DFT results

Crystal	Symmetry	Case	Functional	Remark	Result
SbVS4	P63/mmc	(0001)-layered antiferromagnetic order	vdW-DF-cx	doubtful: it includes the strain energy of another functional's geometry	relative energy vs. FM start 2.00 meV per V atom
Bi2RuFeO6	R3	-	RPBE	-	net spin moment 0.40 Bohr magnetons per atom
cubic spinel cadmium indium oxide	-	ε_biax = +0.8% in the (001) plane	GGA-PBE	doubtful	hole eff. mass (directional harmonic avg.) 1.782 m₀
LiCdPtSn	F-43m	-	r²SCAN	-	lowest optical phonon frequency at Γ (imaginary shown as negative) 106.8 cm^-1